Computed values

With optB88-vdW//PBE0-D3(BJ), we obtain for the gas-phase reaction SiH3Cl → SiH2 + HCl (remark: not checked against measurements) a reaction enthalpy at 298 K of 308.1 kJ mol⁻¹. With r²SCAN-D4//PBE0-D3(BJ), we obtain for the gas-phase reaction Ni(CO)4 → Ni(CO)3 + CO (remark: the same calculation in ωB97M-V missed its lab check) a reaction enthalpy at 298 K of 137.7 kJ mol⁻¹. Calculations on the gas-phase oxidative addition CoCl2 + HCl → CoHCl3 with ωB97M-V//ωB97X-D3(BJ) (remark: this method missed its lab check on transition metals' reaction enthalpies; spin-contaminated; a species has a lower, rearranged form) yield an enthalpy of reaction at 298 K of 233.2 kJ mol⁻¹, a ΔG_rxn (100 °C, 1 bar) of 278.6 kJ mol⁻¹, a ΔG_rxn (200 °C, 1 bar) of 290.7 kJ mol⁻¹, a ΔG_rxn (300 °C, 1 bar) of 302.7 kJ mol⁻¹ and a ΔG_rxn (400 °C, 1 bar) of 314.6 kJ mol⁻¹. With ωB97M-V//PBE0-D3(BJ), we obtain for the gas-phase reaction TeH(NCO) → Te + HNCO (remark: not checked against measurements; spin-orbit coupling is treated only roughly) a reaction enthalpy at 298 K of 43.9 kJ mol⁻¹, a Gibbs energy change on reaction at 298 K and 1 bar of 12 kJ mol⁻¹, a Gibbs energy change on reaction at 500 K and 1 bar of -11 kJ mol⁻¹ and a Gibbs energy change on reaction at 700 K and 1 bar of -34 kJ mol⁻¹. With optB88-vdW//PBE0-D3(BJ), we obtain for the gas-phase reaction SiH3N(C(CH3)(NCH3))(CH3) → SiH3NC(CH3)(NCH3) + CH3 (remark: not checked against measurements; a species has a lower, rearranged form) a reaction enthalpy at 298 K of 325.5 kJ mol⁻¹. With ωB97M(2)//PBE0-D3(BJ), we obtain for the gas-phase reaction Mg(NEtMe)2 → MgH(NEtMe) + MeN=CHMe (remark: not checked against measurements) a reaction enthalpy at 298 K of 120.9 kJ mol⁻¹. With ωB97M-V//ωB97X-D3(BJ), we obtain for the gas-phase reaction Ni(tmeda)Cl2 + AlH3 → NiH(tmeda)Cl + AlH2Cl (tmeda: tetramethylethylenediamine) (remark: not checked against measurements; a ground state's spin is unsure) an enthalpy of reaction at 298 K of 5.4 kJ mol⁻¹, a ΔG_rxn (100 °C, 1 bar) of -3.3 kJ mol⁻¹, a ΔG_rxn (200 °C, 1 bar) of -5.8 kJ mol⁻¹, a ΔG_rxn (300 °C, 1 bar) of -8.3 kJ mol⁻¹ and a ΔG_rxn (400 °C, 1 bar) of -10.8 kJ mol⁻¹. Calculations on the gas-phase abstraction SiH2Cl2 + O → SiHCl2 + OH with CCSD(T)//ωB97X-D3(BJ) yield an enthalpy of reaction at 298 K of -38.7 kJ mol⁻¹. Calculations on the gas-phase reaction CH3N(CH3)CH2CHCH2 → CH3N(CH3)CHCHCH2 + H with r²SCAN+rVV10//PBE0-D3(BJ) (remark: not checked against measurements) yield a reaction enthalpy at 298 K of 294.7 kJ mol⁻¹. Calculations on the gas-phase reaction AlH3(NMe3) + H2O → AlH2(OH)(NMe3) + H2 with ωB97M-V//PBE0-D3(BJ) (remark: not checked against measurements) yield a reaction enthalpy at 298 K of -120.1 kJ mol⁻¹, a Gibbs energy change on reaction at 298 K and 1 bar of -116 kJ mol⁻¹, a Gibbs energy change on reaction at 500 K and 1 bar of -114 kJ mol⁻¹ and a Gibbs energy change on reaction at 700 K and 1 bar of -112 kJ mol⁻¹. With r²SCAN-D4//PBE0-D3(BJ), we obtain for the gas-phase reaction Al(Me-amd)3 + H2O → Al(OH)(Me-amd)2 + HMe-amd (Me-amd: N,N'-dimethylacetamidinato) (remark: not checked against measurements) a reaction enthalpy at 298 K of 5.0 kJ mol⁻¹. Calculations on the gas-phase reaction Y(NEt2)3 → YH(NEt2)2 + EtN=CHMe with r²SCAN-D4//PBE0-D3(BJ) (remark: not checked against measurements) yield a reaction enthalpy at 298 K of 186.8 kJ mol⁻¹.